Simulation summary

With r²SCAN+rVV10, we obtain for rock salt Al0.75Sc0.25N with C on 4.17% of the anion sites and O on 4.17% of the anion sites (stress-free, one quasi-random Al36Sc12C2N44O2 cell) a volume per cation of 18.26 Å³.
Calculations on polar orthorhombic HfO2 with Ce substituting for 12.5% of the cations (-2% biaxial strain relative to the polar phase's (001) plane, lowest-energy orientation for this phase, one Hf28Ce4O64 SQS cell) with r²SCAN+rVV10 yield a volume per cation of 34.01 Å³ and a half the trace of the in-plane stress tensor (tensile positive) of -1.5 GPa.
With r²SCAN+rVV10, we obtain for wz-ZnO:Na,B with 16.7% Na and 16.7% B as percentages of all cation sites (zero stress, single Zn32Na8B8O48 SQS, lowest-energy unconstrained switching path found, 48 f.u. reversed) a V‡ per cation site of 23.26 Å³, a c/a ratio at the saddle point of 1.560 and a theoretical energy band gap (at the transition state) of 1.6 eV.
Calculations on AlN in the NaCl (B1) structure containing 16.7% lithium and 16.7% phosphorus on the metal sites (zero stress, one Al32Li8P8N48 special quasirandom structure (SQS)) with r²SCAN+rVV10 yield a volume per cation of 16.81 Å³.
Calculations on Mg-doped layered hexagonal BeO (16.7% of cation sites, layers held flat) (zero stress, one Be40Mg8O48 special quasirandom structure (SQS)) with r²SCAN+rVV10 yield a volume per cation of 16.43 Å³ and a unit-cell c/a ratio of 1.718.
Calculations on polar orthorhombic (Pca21) Hf0.5Zr0.5O2 with uncompensated vacancies on 1.56% of the O sites ((001) film at 0% biaxial strain, one quasi-random Hf16Zr16O63 cell, lowest unconstrained path found for polarization reversal in 32 formula units) with r²SCAN+rVV10 yield a V‡ per cation site of 33.43 Å³ and a theoretical energy band gap (at the transition state) of 1.9 eV.
With r²SCAN+rVV10, we obtain for polar orthorhombic HfO2 (space group 29) with cation-site La at 6.25% and compensating O vacancies on 1.56% of the O sublattice (-2% biaxial strain relative to the polar phase's (001) plane, lowest-energy orientation for this phase, one Hf30La2O63 SQS cell) a volume per cation of 33.68 Å³ and a half the trace of the in-plane stress tensor (tensile positive) of -1.1 GPa.
With r²SCAN+rVV10, we obtain for antipolar orthorhombic (Pbca) ZrO2 with Ca on 3.12% of the cation sites, compensating vacancies on 1.56% of the O sites and uncompensated vacancies on 3.12% of the O sites (stress-free, one quasi-random Zr31CaO61 cell) a volume per cation of 33.67 Å³.